Calculations on a Ca₂RuRhO₆(110) slab (C2/m) (8.9 Å slab) with DFT-HSE06 (remark: doubtful) yield an ionization energy of 5.40 eV.

With SCAN, we obtain for ordered Ca₃Sn₀.₇₅Si₀.₂₅O (Im3̄m) (remark: doubtful: it includes the strain energy of another functional's geometry) an energy of mixing from Ca3SnO and Ca3SiO in the Pm-3m structure of 2.685 meV/atom.

With optB86b-vdW, we obtain for the point defect Ge(Sb) (site 1 of 2) in SnSb₄Te₇ (P3̄m1) (1 out of 12) (remark: doubtful: it includes the strain energy of another functional's geometry) a substitution energy of 0.13 eV.

Calculations on a (10-10) film of Zr3C2N (about 8 Å thick ({211} on the underlying cubic axes), with Si for the outermost C) with DFT-r2SCAN yield a work function of 4.38 eV.